| Formula | System | Method | Remark | Result |
|---|---|---|---|---|
| α-cristobalite SiO2(101) with 4.9 single silanols per nm² | reaction Ga-O-H* + InMe3 → Ga-O-InMe2* + CH4 (next cycle's ligand exchange; following O-H* + GaMe3 → O-GaMe2* + CH4 and then O-GaMe2* + H2O → O-GaMe(OH)* + CH4 and then O-GaMe(OH)* + H2O → O-Ga(OH)2* + CH4; the grafted Ga is bonded to one O and one OH of the surface), 1.63 nm² cell | r2SCAN+rVV10 | the reference surface relaxed to a lower form; the starting fragment isn't quite the equation's | highest occupied level of the slab relative to the vacuum level before the reaction -7.74 eV; position of the initial slab's lowest empty electronic state relative to E_vac -1.67 eV; out-of-plane dipole moment change per cell from the starting surface to the transition state (outward positive) 0.26 e Å |
| H-covered Si0.5Ge0.5(100) surface (2×1, 1 H on each dimer atom) | etch step (*Si)GeF3 + HF(g) + H2O(g) → *SiH + GeF4(g) + H2O(g) (HF breaking the last Ge-Si back bond, with H2O as the proton's relay; once the site has reacted with 2 HF), at the Ge that starts bonded to F at 1.73, F at 1.75, F at 1.75 and Si at 2.39 Å, whose 2.39 Å bond breaks, 1.22 nm² cell | r2SCAN+rVV10 | its k-points omit Γ, so the gap may be too wide; one random arrangement of the alloy | highest occupied level of the slab relative to the vacuum level before reaction -5.65 eV; lowest unoccupied orbital energy of the initial slab on the absolute vacuum scale -3.84 eV |
| β-Si3N4(0001) terminated with 6.0 NH2 and 6.0 NH groups per nm² | reaction Ga-N-H* + AlCl3 → Ga-N-AlCl2* + HCl (next cycle's ligand exchange; following N-H* + GaMe3 → N-GaMe2* + CH4 and then N-GaMe2* + NH3 → N-GaMe(NH2)* + CH4 and then N-GaMe(NH2)* + NH3 → N-Ga(NH2)2* + CH4; the grafted Ga is bonded to one N and one NH2 of the surface), 1.50 nm² cell | r2SCAN+rVV10 | - | highest occupied level of the slab relative to the vacuum level before the reaction -4.48 eV; position of the initial slab's lowest empty electronic state relative to E_vac -0.73 eV |
| chlorine-passivated Si(100)-2×1 surface with one chlorine atom on each dimer atom | etch step Cl2(g) → Cl (held as an anion, near the surface but with no covalent bond to it) + Cl (on the site's neighbour Si and the site's own Si), with the surface's Si-Si (the named bond) parted (the first reaction of Cl2 near the Si-Si back bond of (*Ge)(*Si)SiCl2; once the site has reacted with 1 Cl2; Ge in place of one of the site's Si neighbours), 1.18 nm² cell | r2SCAN+rVV10 | includes the strain of a crowded layer; its k-points omit Γ, so the gap may be too wide | highest occupied level of the slab relative to the vacuum level before reaction -6.11 eV; lowest unoccupied orbital energy of the initial slab on the absolute vacuum scale -4.62 eV |